Computed values

r2SCAN run on FeRuTaZr in No. 99 finished: mean Bader basin volume (Zr) = 13.7 Å³, mean Bader basin volume (Ta) = 14.4 Å³, mean Bader basin volume (Fe) = 15.8 Å³, mean Bader basin volume (Ru) = 19.9 Å³